First-principles data

1. Cu3Al2 (space group R-3m), (10-11) slab, 4.7 Å thick film: PBEsol work function Φ 4.34 eV
2. URh2Ge2 (space group P4/nmm), (100) slab, 6.2 Å thick film: PBEsol+SOC (remark: not the ground state; doubtful: the cell's symmetry or starting geometry may have kept it from a lower structure) work function Φ 4.17 eV
3. ZrSeTe, neutral Te-site vacancy in a sheet, supercell size: 36 atoms: SOGGA work function Φ 4.79 eV
4. Hf2VS4Se2 (space group C2/m), two-dimensional structure, 1 monolayer: r2SCAN+rVV10 work function Φ 6.05 eV